orthorhombic SeOH2 (Pca21, no. 29), at 6 gigapascals
functional: HSE06+D3
mean electron mass: 0.35 m_e

double perovskite Sr2AlTaO6 (Fm-3m), +0.5% biaxial strain in the (110) plane
functional: r2SCAN meta-GGA
mean electron mass: 0.86 m_e

Li3NbS2Se2 (Cmm2), +0.8% biaxial strain in the (100) plane
functional: SOGGA
mean electron mass: 1.69 m_e

monoclinic Bi7SbSe12 (Pm, no. 6), with the lattice vectors of Bi7SbS12
functional: rev-vdW-DF2
mean electron mass: 0.25 m_e

tetragonal Ge (P43212, no. 96)
functional: HSE06 hybrid DFT
mean electron mass: 0.11 m_e
experiment: Ge (Fd-3m): electron mass = 0.082 m_e (light electrons (smaller of two masses))

tetragonal Cs2PbF2I4 (I4/mmm, no. 139)
functional: HSE06 hybrid DFT
mean electron mass: 0.49 m_e

tetragonal CO2 (P42/mnm, no. 136), at 6 gigapascals
functional: DFT-LDA
mean electron mass: 1.42 m_e

monoclinic C6H18Cl4P2Si (P21/c, no. 14), at 0.5 gigapascals
functional: r2SCAN+D3(BJ)
remark: doubtful
mean electron mass: 2.45 m_e

rhombohedral MgZnSeTe (R3m, no. 160)
functional: DFT (PBEsol)
mean electron mass: 0.10 m_e

GaAl4As2Sb3 (I-4m2), -1% biaxial strain in the (001) plane
functional: r2SCAN+D4
remark: doubtful
mean electron mass: 0.20 m_e

C20H13Br2As (P-1)
functional: rVV10
remark: doubtful
mean electron mass: 3.11 m_e

orthorhombic V2O5 (Pbam, no. 55), with the lattice vectors of Ta2O5
functional: r2SCAN meta-GGA
mean electron mass: 0.84 m_e